First-principles data

Ho2Cu(SO4)2(TeO3)2 (space group P-1, #2), T/K = 300 by r²SCAN => lattice thermal conductivity 2.2 W/(m K), isotopically pure lattice thermal conductivity 2.3 W/(m K), lattice thermal conductivity in 100 nm grains 1.8 W/(m K), lattice thermal diffusivity 1.0 mm²/s, isochoric heat capacity 2.23 MJ/(m³ K), heat capacity weighted anharmonic linewidth percent of frequency 2.4
Zn2HfO4 (space group C2/m), at 600 K by r²SCAN => lattice thermal conductivity 5.7 W/(m K), isotopically pure lattice thermal conductivity 5.8 W/(m K), lattice thermal conductivity in 100 nm grains 4.1 W/(m K), lattice thermal diffusivity 1.9 mm²/s, isochoric heat capacity 3.05 MJ/(m³ K), heat capacity weighted anharmonic linewidth percent of frequency 5.1
CsRbWS4 (space group P21/m, #11), T/K = 300 by r2SCAN+rVV10 => lattice thermal conductivity (a) 0.43 W/(m K), lattice thermal conductivity (b) 0.62 W/(m K), lattice thermal conductivity (c) 0.42 W/(m K)
Mg3CrN4 (space group Pmn21, #31), T/K = 600 by r²SCAN => lattice thermal conductivity (a) 13 W/(m K), lattice thermal conductivity (b) 10 W/(m K), lattice thermal conductivity (c) 13 W/(m K)
Zn4MnO5 (space group P3m1), at 300 K by r2SCAN+U => lattice thermal conductivity (a) 28 W/(m K), lattice thermal conductivity (b) 28 W/(m K), lattice thermal conductivity (c) 19 W/(m K)
ordered inverse spinel dizinc titanate, T/K = 300 by r²SCAN => lattice thermal conductivity 5.2 W/(m K), isotopically pure lattice thermal conductivity 5.3 W/(m K), lattice thermal conductivity in 100 nm grains 3.0 W/(m K), lattice thermal diffusivity 1.7 mm²/s, isochoric heat capacity 3.01 MJ/(m³ K), heat capacity weighted anharmonic linewidth percent of frequency 4.5
MnZrTe3 (space group P21/m), at 600 K by r2SCAN+rVV10 => lattice thermal conductivity 0.96 W/(m K), isotopically pure lattice thermal conductivity 0.96 W/(m K), lattice thermal conductivity in 100 nm grains 0.81 W/(m K), lattice thermal diffusivity 0.62 mm²/s, isochoric heat capacity 1.54 MJ/(m³ K), heat capacity weighted anharmonic linewidth percent of frequency 5.4
Y2CuZnAs2O2 (space group P-4m2, #115), T/K = 600 by r²SCAN (remark: metallic, and in good metals electrons carry most of the heat; the lattice part leaves out scattering by electrons, so may be too high) => lattice thermal conductivity 2.1 W/(m K), isotopically pure lattice thermal conductivity 2.1 W/(m K), lattice thermal conductivity in 100 nm grains 1.9 W/(m K), lattice thermal diffusivity 0.90 mm²/s, isochoric heat capacity 2.38 MJ/(m³ K), heat capacity weighted anharmonic linewidth percent of frequency 7.3
SrGeF (space group R-3m, #166), T/K = 600 by r²SCAN => lattice thermal conductivity (a) 3.3 W/(m K), lattice thermal conductivity (b) 3.3 W/(m K), lattice thermal conductivity (c) 3.1 W/(m K)
CdI2-type vanadous chloride (space group P-3m1, #164), T/K = 300 by r2SCAN+U+rVV10 => lattice thermal conductivity (a) 20 W/(m K), lattice thermal conductivity (b) 20 W/(m K), lattice thermal conductivity (c) 1.7 W/(m K)
KMgAs (space group P4/nmm, #129), T/K = 300 by r2SCAN+rVV10 => lattice thermal conductivity 4.9 W/(m K), isotopically pure lattice thermal conductivity 5.0 W/(m K), lattice thermal conductivity in 100 nm grains 3.6 W/(m K), lattice thermal diffusivity 3.3 mm²/s, isochoric heat capacity 1.48 MJ/(m³ K), heat capacity weighted anharmonic linewidth percent of frequency 1.3
HoNiBi (space group F-43m), at 600 K by r²SCAN => lattice thermal conductivity 5.3 W/(m K), isotopically pure lattice thermal conductivity 5.3 W/(m K), lattice thermal conductivity in 100 nm grains 4.0 W/(m K), lattice thermal diffusivity 2.8 mm²/s, isochoric heat capacity 1.87 MJ/(m³ K), heat capacity weighted anharmonic linewidth percent of frequency 1.9
Ti8ON7 (space group Fm-3m, #225), T/K = 600 by r²SCAN (remark: metallic, and in good metals electrons carry most of the heat; by r2SCAN, their part is 23 W/(m K) at 300 K; the lattice part leaves out scattering by electrons, so may be too high) => lattice thermal conductivity 17 W/(m K), isotopically pure lattice thermal conductivity 17 W/(m K), lattice thermal conductivity in 100 nm grains 9.3 W/(m K), lattice thermal diffusivity 4.2 mm²/s, isochoric heat capacity 4.00 MJ/(m³ K), heat capacity weighted anharmonic linewidth percent of frequency 3.1
Ni5Al3 (space group Cmmm, #65), T/K = 600 by r²SCAN (remark: metallic, and in good metals electrons carry most of the heat; by r2SCAN, their part is 59 W/(m K) at 300 K; the lattice part leaves out scattering by electrons, so may be too high) => lattice thermal conductivity 5.9 W/(m K), isotopically pure lattice thermal conductivity 6.0 W/(m K), lattice thermal conductivity in 100 nm grains 4.9 W/(m K), lattice thermal diffusivity 1.7 mm²/s, isochoric heat capacity 3.54 MJ/(m³ K), heat capacity weighted anharmonic linewidth percent of frequency 2.7
Na3InCl6 (space group P-31c, #163), T/K = 300 by r2SCAN+rVV10 => lattice thermal conductivity (a) 0.89 W/(m K), lattice thermal conductivity (b) 0.89 W/(m K), lattice thermal conductivity (c) 1.0 W/(m K)
SrSc2F8 (space group C2/m), at 300 K by r²SCAN => lattice thermal conductivity 3.1 W/(m K), isotopically pure lattice thermal conductivity 3.1 W/(m K), lattice thermal conductivity in 100 nm grains 2.8 W/(m K), lattice thermal diffusivity 1.0 mm²/s, isochoric heat capacity 3.02 MJ/(m³ K), heat capacity weighted anharmonic linewidth percent of frequency 4.2
ZnMn3Cr8S16 (space group R3m), at 300 K by r²SCAN => lattice thermal conductivity 15 W/(m K), isotopically pure lattice thermal conductivity 16 W/(m K), lattice thermal conductivity in 100 nm grains 6.7 W/(m K), lattice thermal diffusivity 7.7 mm²/s, isochoric heat capacity 2.00 MJ/(m³ K), heat capacity weighted anharmonic linewidth percent of frequency 0.60
Cu2AlCrO4 (space group P-3m1, #164), T/K = 300 by r2SCAN+U => lattice thermal conductivity (a) 48 W/(m K), lattice thermal conductivity (b) 48 W/(m K), lattice thermal conductivity (c) 67 W/(m K)
AgCr(PO4)2 (space group P-1, #2), T/K = 600 by r2SCAN+U => lattice thermal conductivity 3.0 W/(m K), isotopically pure lattice thermal conductivity 3.0 W/(m K), lattice thermal conductivity in 100 nm grains 2.6 W/(m K), lattice thermal diffusivity 1.0 mm²/s, isochoric heat capacity 2.96 MJ/(m³ K), heat capacity weighted anharmonic linewidth percent of frequency 3.6
Mn2PdO6 (space group C2/m, #12), T/K = 300 by r2SCAN+U+rVV10 => lattice thermal conductivity (a) 67 W/(m K), lattice thermal conductivity (b) 180 W/(m K), lattice thermal conductivity (c) 53 W/(m K)
ZrGeSeS3 (space group Cmc21, #36), T/K = 600 by r2SCAN+rVV10 => lattice thermal conductivity (a) 10 W/(m K), lattice thermal conductivity (b) 0.77 W/(m K), lattice thermal conductivity (c) 2.7 W/(m K)
Ti4ON3 (space group Pm-3m, #221), T/K = 600 by r²SCAN (remark: metallic, and in good metals electrons carry most of the heat; by r2SCAN, their part is 26 W/(m K) at 300 K; the lattice part leaves out scattering by electrons, so may be too high) => lattice thermal conductivity 22 W/(m K), isotopically pure lattice thermal conductivity 23 W/(m K), lattice thermal conductivity in 100 nm grains 12 W/(m K), lattice thermal diffusivity 5.4 mm²/s, isochoric heat capacity 4.04 MJ/(m³ K), heat capacity weighted anharmonic linewidth percent of frequency 2.5
CdIn2GeAs4 (space group I-42m, #121), T/K = 600 by r2SCAN+rVV10 => lattice thermal conductivity (a) 4.3 W/(m K), lattice thermal conductivity (b) 4.3 W/(m K), lattice thermal conductivity (c) 4.0 W/(m K)
BaSi2B2O8 (space group Pnma, #62), T/K = 300 by r²SCAN => lattice thermal conductivity 4.6 W/(m K), isotopically pure lattice thermal conductivity 4.7 W/(m K), lattice thermal conductivity in 100 nm grains 3.2 W/(m K), lattice thermal diffusivity 2.2 mm²/s, isochoric heat capacity 2.05 MJ/(m³ K), heat capacity weighted anharmonic linewidth percent of frequency 1.2